First-principles data

| Crystal | System | Functional | Remark | Result |
|---|---|---|---|---|
| amorphous Ga-Zn-O with Ga:Zn = 5:1 | O atom (neighbours Ga at 1.82 Å (which has 4 O), Zn at 1.95 Å (4 O), Ga at 2.01 Å (4 O); 2.88 Å from the defect) at an O vacancy (charge 0; the missing O was bonded to 3 Ga; nearest metals Ga at 1.5 Å, Ga at 1.5 Å, Ga at 2.0 Å, Ga at 3.2 Å and Zn at 3.3 Å) | DFT-r2SCAN | such values missed their lab check; a learned potential made the glass | ¹⁷O quadrupolar coupling constant C_Q 4.83 MHz; asymmetry parameter of the nuclear quadrupole interaction 0.49 |
| amorphous In-Ga oxide (In:Ga = 1:5) | O atom (bonded to 1 In and 2 Ga; 3.34 Å from the defect) at an O vacancy (charge +2; the missing O was bonded to 3 Ga; nearest metals Ga at 1.9 Å, Ga at 2.2 Å, Ga at 2.8 Å, Ga at 3.0 Å and Ga at 3.3 Å) | HSE06 on r²SCAN geometries | such values missed their lab check; a learned potential made the glass; includes a lasting rearrangement of the glass; the sign means little, as η is near 1 | ¹⁷O quadrupolar coupling constant C_Q -3.94 MHz |
| amorphous multicomponent oxide with In, Ga and Zn cations in a mole ratio of 3:2:1 | O atom (bonded to 3 In and 1 Zn; 3.87 Å from the defect) at an O vacancy holding one H (charge -1; as H on metal; the missing O was bonded to 2 In, 1 Ga and 1 Zn; nearest metals Ga at 1.6 Å, In at 2.1 Å, In at 2.2 Å, Zn at 2.9 Å and Zn at 3.0 Å) | HSE06 on r²SCAN geometries | such values missed their lab check; a learned potential made the glass; it may ionize in a larger cell; metals trap two of the electrons, and in HSE06 such forms are almost never as stable as charge +1 | ¹⁷O quadrupolar coupling constant C_Q 5.47 MHz |
| amorphous multicomponent oxide with In, Ga and Zn cations in a mole ratio of 2:3:1 | O atom (bonded to 2 Ga; to 1 In and 2 Ga without the defect; 2.96 Å from the defect) at interstitial H (charge -1; as a hydroxyl; nearest metals Ga at 2.5 Å, In at 2.7 Å, Ga at 2.9 Å, In at 2.9 Å and Ga at 3.1 Å) | DFT-r2SCAN | such values missed their lab check; a learned potential made the glass; metals trap two of the electrons, and in HSE06 such forms are almost never as stable as charge +1 | ¹⁷O quadrupolar coupling constant C_Q 4.59 MHz; asymmetry parameter of the nuclear quadrupole interaction 0.71 |